crystal  space group  case  theory  result  experiment
Pd3Cu3Co2  Pmmm  superlattice with a 1 + 1 repeat  r2SCAN meta-GGA  volume 13 Å³ per atom  -
calcium chloride  P4_2/mnm  -  r2SCAN meta-GGA  theoretical band gap 6.1 eV  CaCl2 (Pnnm): band gap = 10.5 eV (single crystal, XPS and quantum yield)
fluorite-type platinum dialuminide  Fm-3m  -  r2SCAN meta-GGA  bulk modulus 143 GPa  -
CdZnRu4Y6  P4/mmm  superlattice with a 1 + 1 repeat  GGA-PBEsol  formation energy -0.3 eV per atom  -